Simulation summary

With r²SCAN+rVV10, we obtain for one Cu atom on a freestanding ML h-BN membrane with a tetra-vacancy (N site and its three nearest-neighbour sites empty) (relaxed adsorption geometry) a Bader charge on the Cu atom of 1.04 e, a local magnetic moment on the Cu atom from Hirshfeld partitioning of 0.01 μB, a net magnetic moment (spin) of 1 μB, a shortest Cu–N interatomic distance of 1.80 Å and a shortest Cu–B interatomic distance of 2.32 Å.
With r²SCAN on r²SCAN+rVV10 geometries, we obtain for a surface Cu atom (bonded to 9 Cu, and to Cl and Sn of the adsorbate; level with the adsorbate-free surface's top heavy atom) beside reacted SnCl4 (split into Cl2Sn (on Cu) and 2 × Cl (on Cu)) on bare Cu(111) (coverage 1.14 per nm²) (remark: other products may be lower) an atoms-in-molecules (AIM) charge on Cu in the ground state of 0.03 e and a Bader charge of Cu with the core hole (hole charge included) of 0.54 e.
With r²SCAN on r²SCAN+rVV10 geometries, we obtain for a Cu atom (bonded to 2 N; one of 2 alike) of gaseous (N,N'-diisopropylacetamidinato)copper dimer ([Cu(iPr-amd)]2) (isolated molecule) an atoms-in-molecules (AIM) charge on Cu in the ground state of 0.51 e and a Bader charge of Cu with the core hole (hole charge included) of 1.12 e.
Calculations on copper interstitial in amorphous SrTiO3 (in the +1 charge state, mean over the most stable site of each cell) with DFT (r2SCAN) (remark: a learned potential made the glass) yield a Bader charge on the Cu atom of 0.58 e and a net magnetic moment (spin) of 0 μB.
Calculations on single Cu atom on S-deficient freestanding monolayer 1H-NbS2, one S atom removed from the top surface (adsorption from the upper side, relaxed) with rev-vdW-DF2 yield a Bader charge on the Cu atom of -0.09 e, a local magnetic moment on the Cu atom from Hirshfeld partitioning of 0.00 μB, a net magnetic moment (spin) of 0 μB and a shortest Cu–Nb interatomic distance of 2.69 Å.
With DFT (r2SCAN), we obtain for copper interstitial in amorphous La2Hf2O7 (in the +2 charge state, mean over the most stable site of each cell) (remark: a learned potential made the glass) a Bader charge on the Cu atom of 1.08 e and a net magnetic moment (spin) of 1 μB.
With DFT (r2SCAN), we obtain for an excess Cu atom in borophosphosilicate glass with B/Si = 3/14 and P/Si = 2/14 (charge state +1, averaged over cells) (remark: the glass is a bond-switching model) a QTAIM charge of Cu at the start of migration of 0.74 e, a total spin moment at the initial state (IS) of the hop of 0 μB, a nearest-neighbour distance of Cu in the initial state of migration of 1.85 Å and an E_strain of the glass (initial state of migration) of 0.55 eV.
With r²SCAN+rVV10, we obtain for free-standing monolayer 1H-MoS2 at 4% biaxial tension with two S vacancies, one in each face and as close as possible, plus one adsorbed Cu atom (relaxed adsorption geometry) a Bader charge on the Cu atom of 0.04 e, a local magnetic moment on the Cu atom from Hirshfeld partitioning of 0.06 μB, a net magnetic moment (spin) of 1 μB and a shortest Cu–Mo interatomic distance of 2.58 Å.
With DFT (r2SCAN), we obtain for an extra Cu atom in amorphous ZrO2 (charge +2, mean over cells' lowest sites) (remark: a learned potential made the glass) a Bader charge on the Cu atom of 1.16 e and a net magnetic moment (spin) of 1 μB.
With r²SCAN+rVV10, we obtain for a single Cu atom on unsupported pristine single-layer graphene at 2% equibiaxial tensile strain (relaxed adsorption geometry) a Bader charge on the Cu atom of 0.13 e, a local magnetic moment on the Cu atom from Hirshfeld partitioning of 0.76 μB, a net magnetic moment (spin) of 1 μB and a shortest Cu–C interatomic distance of 2.14 Å.
Calculations on copper interstitial in amorphous Zn2SiO4 (in the -1 charge state, mean over the most stable site of each cell) with DFT (r2SCAN) (remark: a learned potential made the glass) yield a Bader charge on the Cu atom of 0.33 e and a net magnetic moment (spin) of 0 μB.
With DFT (r2SCAN), we obtain for copper interstitial in amorphous WN (largest interstitial voids as initial sites, relaxed, arithmetic mean over sites) (remark: a learned potential made the glass) a QTAIM charge of Cu at the saddle point of the hop with the smallest migration barrier of 0.58 e, a Bader volume of Cu at the transition state of the easiest hop of 10.5 Å^3, a magnetic moment of Cu at the saddle point of the jump with the lowest migration barrier of 0.0 μB and a closest-atom distance from Cu at the transition state of the lowest-barrier diffusion hop of 1.89 Å.